Calculated properties

BiSbTe3 (space group P2/m), Er on Sb's site, an ordered alloy by r2SCAN+rVV10 -> Bader charge of the Er atom (defect charge 0) 1.75 e
alpha-tellurium(IV) oxide (space group P41212), erbium incorporated on the tellurium sublattice by r²SCAN -> Bader charge of the Er atom (defect charge +2) 2.28 e, Bader charge of the Er atom (defect charge +1) 2.30 e, Bader charge of the Er atom (defect charge -1) 2.27 e